{"compound": "Cu2HgGeTe3S", "space_group": "Cm", "method": "r²SCAN+rVV10", "modulus of rigidity (G) [GPa]": 23, "elastic modulus [GPa]": 61}
{"compound": "AuCuS", "space_group": "Pbcm", "method": "r2SCAN meta-GGA", "modulus of rigidity (G) [GPa]": 8, "elastic modulus [GPa]": 23}